Simulation summary

compound & space group & case & theory & phonon frequency below which 50% of the heat is carried for a grain size of 100 nm [1/cm] & phonon frequency below which 90% of the heat is carried for a grain size of 100 nm [1/cm] \\
\hline
NaBeSb & P6$_3$/mmc, hexagonal & at 600 K & r2SCAN meta-GGA & 85 & 179 \\
Mg$_7$FeSi$_4$O$_{16}$ & P$\bar{1}$, triclinic & at 300 K & r²SCAN+U & 120 & 261 \\
BaSiS3 & C2/c & at 600 K & r²SCAN+rVV10 & 31 & 68 \\
Hg$_2$Zn$_2$OF$_6$ & Fd$\bar{3}$m, cubic & at 300 K & r2SCAN meta-GGA & 48 & 256 \\
HoPS$_4$ & I4$_1$/acd, tetragonal & at 300 K & r2SCAN meta-GGA & 37 & 96 \\
MnNb$_2$O$_6$ & Pbcn, orthorhombic & at 300 K & r²SCAN+U & 84 & 233 \\
ScInTe$_3$ & Cmc2$_1$, orthorhombic & at 600 K & r²SCAN+rVV10 & 35 & 73 \\
Ba3SrCa2W2O12 & P1 & at 300 K & r2SCAN meta-GGA & 66 & 373 \\
Sr2Pt3O8 & R-3m & at 600 K & r2SCAN meta-GGA & 76 & 222 \\
KTe3O6F & R-3 & at 300 K & r2SCAN meta-GGA & 40 & 224 \\
Sr$_3$Al$_3$Ge$_2$SbO$_{14}$ & P321, trigonal & at 300 K & r2SCAN meta-GGA & 75 & 316 \\
ZnNiPt2O6 & Cmmm & at 600 K & r²SCAN+U & 121 & 382 \\